Simulation summary

* the reaction Ti(N(CH3)2)4* + H* → Ti(N(CH3)2)3* + HN(CH3)2* on Si-terminated C54-TiSi2(111) precovered with 13.2 H per nm², 1.82 nm² cell: r2SCAN+rVV10//rev-vdW-DF2 (remark: the same calculation in rev-vdW-DF2 missed its lab check on clean surfaces' barriers; the layer has a lower arrangement that the search missed; the surface itself rearranges; the layer rearranges into a lower form than its reference; the search may have missed a lower arrangement of the layer; may include a further rebuilding of the surface; the clean surface was searched harder than the layer; the clean surface's cell may differ in width; the clean surface's value is doubtful) TS energy shift, covered minus clean surface, gas-referenced 0.96 eV
* reaction Co(Me-amd)2* → Co(CH3NC(CH2)NCH3)(Me-amd)* + H* on Si-terminated CoSi2(111) precovered with 8.1 Cl per nm², 1.49 nm² cell, Me-amd: N,N'-dimethylacetamidinate: r2SCAN+rVV10//rev-vdW-DF2 (remark: the same calculation in rev-vdW-DF2 missed its lab check on clean surfaces' barriers; the surface itself rearranges; the clean surface was searched harder than the layer; may be bound too weakly, as this method favours another spin; it binds differently on the clean surface) TS energy shift, covered minus clean surface, gas-referenced 4.36 eV
* the reaction Rh(EtCp)(chd)* → Rh(cyclo[C(CHCH3)CHCHCHCH])(chd)* + H* on Rh(111) precovered with 5.7 NH per nm², 1.57 nm² cell, chd: 1,3-cyclohexadiene: r2SCAN+rVV10//rev-vdW-DF2 (remark: the same calculation in rev-vdW-DF2 missed its lab check on clean surfaces' barriers; the barrier may be too high, as the path starts above the reactants' lowest state; the slab's lower magnetic state isn't used; it binds differently on the clean surface) TS energy shift, covered minus clean surface, gas-referenced 1.38 eV
* the reaction H2* → 2 H* on Si-terminated TaSi2(10-12) precovered with 9.2 Cl per nm², 1.53 nm² cell: optB88-vdW//rev-vdW-DF2 (remark: the same calculation in rev-vdW-DF2 missed its lab check on clean surfaces' barriers; the layer has a lower arrangement that the search missed; the surface itself rearranges; counts from the reactant's rearranged layer; the top may be too high, as its layer is in a higher form than the reactant's; may include a further rebuilding of the surface; the layer is metastable; getting through the layer probably has a higher barrier; the clean surface's value is doubtful; it binds differently on the clean surface) TS energy shift, covered minus clean surface, gas-referenced -0.04 eV
* the reaction Ir(hfac)(CO)2* → Ir(CO)2* + hfac* on Ir(111) precovered with 7.4 Si per nm², 1.61 nm² cell, hfac: hexafluoroacetylacetonate: RPBE//rev-vdW-DF2 (remark: only an estimate, as no saddle converged; the clean surface's value is doubtful) TS energy shift, covered minus clean surface, gas-referenced -0.37 eV
* reaction HCOOH* → HCO* + OH* on Ru(0001) precovered with 1.9 (MeCp) per nm², 1.59 nm² cell: r2SCAN+rVV10//rev-vdW-DF2 (remark: the same calculation in rev-vdW-DF2 missed its lab check on clean surfaces' barriers; the clean surface's cell may differ in width) TS energy shift, covered minus clean surface, gas-referenced 0.10 eV
* surface reaction SiH3Cl_ad → SiH2Cl_ad + H_ad on Si-terminated WSi2(112) (tetragonal phase) in the presence of 16.9 coadsorbed F per nm², 1.24 nm² cell: rev-vdW-DF2 (remark: this method missed its lab check on clean surfaces' barriers; the layer has a lower arrangement that the search missed; the barrier may be too high, as the path starts above the reactants' lowest state; the surface itself rearranges; the layer rearranges into a higher form than its reference, and a lower one may exist; may include a further rebuilding of the surface; the clean surface's value is doubtful) TS energy shift, covered minus clean surface, gas-referenced 2.21 eV
* ScI3* dissociation to ScI2* and I* on the Al/Sc-terminated Al3Sc(111) surface at a preadsorbed CH3 coverage of 8.6 nm⁻², 1.16 nm² cell: optB88-vdW//rev-vdW-DF2 (remark: the same calculation in rev-vdW-DF2 missed its lab check on clean surfaces' barriers; it binds differently on the clean surface) TS energy shift, covered minus clean surface, gas-referenced 3.01 eV
* dissociation of adsorbed SiHCl3 into SiHCl2* and Cl* on Ni-terminated δ-Ni2Si(100) (lattice parameters b < a < c) bearing 13.4 Si atoms per nm², 1.05 nm² cell: optB88-vdW//rev-vdW-DF2 (remark: the same calculation in rev-vdW-DF2 missed its lab check on clean surfaces' barriers; it binds differently on the clean surface) TS energy shift, covered minus clean surface, gas-referenced 1.20 eV
* reaction Cu(dmap)2* → Cu(dmap)* + dmap* on Al-terminated θ-CuAl2(001) precovered with 5.5 C2H5 per nm², 1.83 nm² cell, dmap: 1-dimethylamino-2-propoxide: RPBE//rev-vdW-DF2 (remark: the surface itself rearranges; the layer rearranges into a higher form than its reference, and a lower one may exist; the clean surface was searched harder than the layer; the clean surface's value is doubtful) TS energy shift, covered minus clean surface, gas-referenced 6.14 eV
* reaction Ni(CH2CHCH2)(Cp)* → Ni(CH2CHCH2)* + (Cp)* on Si-terminated NiSi2(111) precovered with 2.6 N(CH3)2 per nm², 1.15 nm² cell: RPBE//rev-vdW-DF2 (remark: the clean surface's value is doubtful; it binds differently on the clean surface) TS energy shift, covered minus clean surface, gas-referenced 1.30 eV
* formation of Al(CH3)2* and H* from AlH(CH3)2* on the Al/Ir-terminated IrAl(110) slab with F preadsorbed at an areal density of 9.8 nm⁻², 1.02 nm² cell: optB88-vdW//rev-vdW-DF2 (remark: the same calculation in rev-vdW-DF2 missed its lab check on clean surfaces' barriers; the layer has a lower arrangement that the search missed; the saddle has no imaginary mode on a rigid slab; the surface itself rearranges; the layer rearranges into a higher form than its reference, and a lower one may exist; the search may have missed a lower arrangement of the layer; may include a further rebuilding of the surface; the clean surface was searched harder than the layer; the clean surface's value is doubtful; it binds differently on the clean surface) TS energy shift, covered minus clean surface, gas-referenced -1.14 eV
* the reaction MoCp2Cl2* → Mo(cyclo[CCHCHCHCH])CpCl2* + H* on Mo(110) precovered with 9.1 CO per nm², 1.75 nm² cell: optB88-vdW//rev-vdW-DF2 (remark: the same calculation in rev-vdW-DF2 missed its lab check on clean surfaces' barriers; it binds differently on the clean surface) TS energy shift, covered minus clean surface, gas-referenced 1.39 eV
* CHCCH* → CHC* + CH* on the (111) face of NiSi, Ni/Si-terminated, with 13.0 O nm⁻² preadsorbed, 1.16 nm² cell: rev-vdW-DF2 (remark: this method missed its lab check on clean surfaces' barriers; the layer has a lower arrangement that the search missed; the barrier may be too high, as the path starts above the reactants' lowest state; the surface itself rearranges; counts from the reactant's rearranged layer; the top may be too high, as its layer is in a higher form than the reactant's; may include a further rebuilding of the surface) TS energy shift, covered minus clean surface, gas-referenced 0.44 eV
* the reaction AlH(CH3)2* → Al(CH3)2* + H* on Al-terminated RuAl(100) precovered with 2.5 Me-amd per nm², 1.61 nm² cell, Me-amd: N,N'-dimethylacetamidinate: optB88-vdW//rev-vdW-DF2 (remark: the same calculation in rev-vdW-DF2 missed its lab check on clean surfaces' barriers; the clean surface's cell may differ in width) TS energy shift, covered minus clean surface, gas-referenced 0.07 eV
* the reaction Al(CH3)2Cl* → Al(CH3)Cl* + CH3* on Al/Ni-terminated NiAl(110) precovered with 3.0 Me-amd per nm², 1.64 nm² cell, Me-amd: N,N'-dimethylacetamidinate: optB88-vdW//rev-vdW-DF2 (remark: the same calculation in rev-vdW-DF2 missed its lab check on clean surfaces' barriers; it binds differently on the clean surface; the clean surface's cell may differ in width) TS energy shift, covered minus clean surface, gas-referenced 1.21 eV